Calculated properties

Hf5Co2Ir (No. 140); DFT-r2SCAN; R(450 nm): 53 %; R(550 nm): 55 %; R(633 nm): 54 %; R(650 nm): 55 %
Ni5As4 (No. 12); DFT-r2SCAN; R(450 nm): 49 %; R(550 nm): 56 %; R(633 nm): 61 %; R(650 nm): 61 %
BaNbS3 (No. 221); DFT-r2SCAN; R(450 nm): 46 %; R(550 nm): 34 %; R(633 nm): 24 %; R(650 nm): 24 %
Ag7Au3In2 (No. 65); DFT-r2SCAN; R(450 nm): 77 %; R(550 nm): 85 %; R(633 nm): 86 %; R(650 nm): 86 %
Ag2S (No. 19); DFT-r2SCAN; R(450 nm): 38 %; R(550 nm): 36 %; R(633 nm): 33 %; R(650 nm): 33 %
Y8Zn2In (C2/m); DFT-r2SCAN; R(450 nm): 52 %; R(550 nm): 55 %; R(633 nm): 56 %; R(650 nm): 56 %
ScMg2Cu3 (P4/mmm); DFT-r2SCAN; R(450 nm): 47 %; R(550 nm): 68 %; R(633 nm): 72 %; R(650 nm): 73 %
YSc5Sb6 (No. 12); r²SCAN+rVV10; R(450 nm): 43 %; R(550 nm): 43 %; R(633 nm): 44 %; R(650 nm): 44 %